Calculated properties

P solute at the bcc Mo Σ5 (001) twist grain boundary, 1 solute atom per 0.99 nm² by PBEsol (remark: only its sign in r2SCAN was checked against measurements) → Rice-Wang change in the work of separation per solute atom (negative if embrittling) (solute left where the cleavage finds it) -0.94 eV
Cu(Mn) Σ11 (113)/[1-10] symmetric tilt grain boundary, fcc Cu host with Mn at the boundary, 1 solute atom per 0.85 nm² by RPBE (remark: only its sign in r2SCAN was checked against measurements) → Rice-Wang change in the work of separation per solute atom (negative if embrittling) (solute at its most stable site on either fracture surface) 0.20 eV